Calculated properties

Within PBEsol ΔSCF on r2SCAN geometries, Si on Al's site next to interstitial O in α-Al2O3 [R-3c] (charge +1, atom: Al with 6 O at 1.83 to 2.25 Å, 2.9 Å from the defect) (remark: such values missed their lab check, which had only other elements) is found to have a core-level Al 2p binding-energy shift (relative to the perfect crystal) of 0.56 eV.